| formula | space group | observed | method | result |
|---|---|---|---|---|
| MnO$_6$W$_2$ | P4$_2$/mnm | - | r2SCAN+U | highest magnetic moment on any atom 3.91 Bohr magnetons; magnetization 0.00 T; min(E$_{non}$-FM) − E$_{FM}$ -3 meV per magnetic atom |
| RhAsS | Pmn21 | - | r2SCAN meta-GGA | enthalpy of formation -0.71 eV per atom |
| Lu$_2$O$_5$Re | C2/m | - | r2SCAN meta-GGA | computed smallest direct band-gap energy E$_g$,dir 1.74 eV |
| Ti2CuBe3 | R-3m | TiBe1.5Cu0.5 (alloy, Fd-3m): saturation moment per atom 0.08 μB (from spontaneous magnetization) | r2SCAN meta-GGA | highest magnetic moment on any atom 0.86 Bohr magnetons; magnetization 0.39 T; magnitude of the spin polarisation of the Fermi-level density of states 7 %; min(E$_{non}$-FM) − E$_{FM}$ 70 meV per magnetic atom |